Calculations on a H–Sn defect pair (H_i–Sn_Ge) in zinc blende SiGe (an ordered alloy, charge 0, spin 1/2, about C3v symmetry, nucleus: Si with 4 Ge at 2.40 to 2.41 Å and 1 H at 2.53 Å, 5.93 Å from the atom with the most spin, mean of 3 alike) with DD-PBE0 on HSE06 geometries (remark: this charge is never the stable one; sensitive to the k-mesh) yield a local spin population from Voronoi analysis of 0.022 electrons.